At the HSE06 level, TiGeSi in Fdd2 shows a theoretical bandgap of 0.00 eV.

According to HISS, GaCuNiRu in F-43m has a theoretical bandgap of 0.00 eV.

At the LDA (VWN) level, GaCo2Y3 in P4/mmm (-1.5% isotropic strain within the (001) plane) shows a theoretical bandgap of 0.00 eV.

According to HSE06, Sc3In2P2N3 in C2/m has a theoretical bandgap of 0.00 eV.